First-principles data

C on O's site next to Zn on Al's site in α-Al2O3 (space group R-3c) (charge -1, spin 1, about C1 symmetry, nucleus: Al with 5 O at 1.86 to 1.97 Å and 1 C at 2.07 Å, 2.07 Å from the atom with the most spin) was studied in r²SCAN on HSE06 geometries, where its aluminum-27 nuclear quadrupole coupling eQV_zz/h equals -3.73 MHz and its spin density integrated over the atom's Voronoi cell equals 0.056 electrons. Within r²SCAN on HSE06 geometries, Al-site Re in 2H-AlN (charge -1, spin 5/2, about C3v symmetry, nucleus: Al with 4 N at 1.88 to 1.90 Å, 5.3 Å from the atom with the most spin, mean of 6 alike) is found to have an aluminum-27 nuclear quadrupole coupling eQV_zz/h of 2.04 MHz and a spin density integrated over the atom's Voronoi cell of 0.003 electrons.